Formula & Space group & Case & Theory & Remark & Result \\
\hline
Cr2Tl & I4/mmm, #139 & +1% uniaxial strain along [001] & DFT-PBE & - & volume 15.4 Å^3/atom \\
Al2ScInN4 & P2/m, #10 & - & GW (G0W0 from PBEsol) & - & calculated smallest valence-to-conduction band gap at the same k-point 3.203 eV \\
ZrSSe & P3m1, #156 & on the lattice of SnSSe & PBE+D3(BJ) & doubtful & low-frequency dielectric constant 42.2 \\
AuCu3OS & R3m, #160 & on the lattice of AgCu3OS & DFT-PBE & doubtful: the gap is so narrow that the bands may be crossed or inverted & calculated band gap Eg 0.09 eV \\